Computed values

DFT (r2SCAN) run on TlZnLaSr [P1̄, no. 2] finished: volume = 31.8 Å³ per atom
DFT (r2SCAN) run on Dy2Ir3Al [R-3m], (0001) surface finished: work function = 3.07 eV
Meep, on r²SCAN+rVV10 with the gap of HSE06 run on Hg₂Mg₂Te₃I₂ [P4̄m2, no. 115] finished: wire-grid extinction ratio at 193 nm = 29.4 dB, wire-grid transmittance at 193 nm = 27 %
hybrid DFT (HSE06) run on LiSc(OCN)₂(OH)₂ [Cm, no. 8] finished: electronic permittivity = 2.51, lowest optical vibration at Γ = 62 cm⁻¹, highest vibration at Γ, with the longitudinal shift = 3829 cm⁻¹
DFT (r2SCAN) run on Mo₈O₁₅N [P1, no. 1] finished: formation energy = -1.99 eV per atom
strained cells' levels (r²SCAN, without spin-orbit coupling) run on ScAgTe₂ [P4̄2₁m, no. 113] finished: electrons' deformation potential = 0.9 eV
PBEsol, with HSE06's band energies run on BeGeN₂ [Pmc2₁, no. 26], carriers: holes finished: hole mobility from full matrix elements, along the best axis = 270 cm²/(V s), weighted hole mobility, the mobility times the density-of-states mass to the power 3/2 = 180 cm²/(V s), momentum relaxation time of holes = 76 fs, size of the Seebeck coefficient with 10¹⁸ holes per cm³, by that model = 460 μV/K, acoustic phonons' share of the holes' resistance, to the nearest 5% = 25 %, holes' density-of-states mass on HSE06's bands = 1.18 mₑ
HSE06 with spin-orbit coupling where it matters, at 300 K run on Th₃N₄ [I4̄3d, no. 220] finished: density-of-states mass of the electrons in HSE06 = 0.99 mₑ
DFT (r2SCAN) run on Ru₃Ba₄O₁₅ [Cmc2₁, no. 36] finished: volume = 18.7 Å³ per atom
r²SCAN+rVV10 run on ThAsS [P4/nmm] finished: formation energy = -1.79 eV per atom
G0W0 with spin-orbit coupling run on Ti3SnO8 [P-4m2] finished: computed band gap = 3.95 eV
DFT (r2SCAN) run on TaZr₅N₅H₂ [R3m, no. 160] finished: shear modulus = 116 GPa, Young's modulus = 300 GPa
strained cells' levels (r²SCAN, without spin-orbit coupling) run on MoLiO₂ [P1̄, no. 2], temperature: 900, bands: hse06, carriers: holes, doping: 19 finished: holes' deformation potential = 2.6 eV
r²SCAN, with independent particles run on ordered Hf₀.₅Ti₀.₅Os [Fm3̄m, no. 225] finished: film's extinction coefficient k at 365 nm = 3.62, film's refractive index n at 365 nm = 3.13
Boltzmann equation in r²SCAN+rVV10 run on Be₄CdTe₅ [I4̄m2, no. 119], temperature: 300 finished: mean width of the phonons, as a share of their frequency, in r2SCAN with dispersion forces at 300 K = 0.7 %, share of the lattice thermal conductivity that is tunnelling between modes at 300 K by the Boltzmann equation in r2SCAN = 0.78 %
DFT (r2SCAN) run on Ga₂AgAsS₂ [Pnnm, no. 58] finished: volume = 22.3 Å³ per atom
DFT (r2SCAN) run on LaHfZr₄GeNbO₁₆ [P2₁, no. 4] finished: volume = 11.8 Å³ per atom
G0W0@r²SCAN (with r²SCAN's spin-orbit coupling added) run on BeZnTe₂ [I4̄2d, no. 122] finished: computed least direct gap by G0W0 with spin-orbit coupling = 2.96 eV, computed excess of the least direct gap over the band gap by G0W0 with spin-orbit coupling = 0.04 eV
hybrid DFT (HSE06) run on NbUO₅ [Pbcm, no. 57] finished: computed least direct gap = 3.14 eV
DFT (r2SCAN) run on BaGeSi [Pnma, no. 62] finished: net magnetic moment = 0.00 μB per atom
DFT (r2SCAN) run on LuLiO₂ [P3m1, no. 156] finished: volume = 12.4 Å³ per atom
r²SCAN+rVV10 run on Bi₂SrSe₄ [R3̄m, no. 166] finished: bulk modulus = 36 GPa
r²SCAN, quasi-harmonic to first order run on YRhB₂O₆ [R32, no. 155] finished: mean linear thermal expansion at 300 K by r2SCAN = 3.2 10⁻⁶/K, mean linear thermal expansion from 300 to 1000 K by r2SCAN = 4.5 10⁻⁶/K, mean Grüneisen parameter at 300 K by r2SCAN = 0.65, thermal pressure coefficient at 300 K by r2SCAN = 1.61 MPa/K
DFT (r2SCAN) run on Hf₅Lu₂N₈ [I4/mmm, no. 139] finished: contrast of the reflectance between polarisations at 633 nm = 5 points, mean ε2 of the transitions between bands from 800 to 2500 nm = 1.1, mean absorption of a small sphere in water from 700 to 1350 nm = 30.5 μm² per μm³, mean absorption of a small sphere in water from 400 to 700 nm = 6.7 μm² per μm³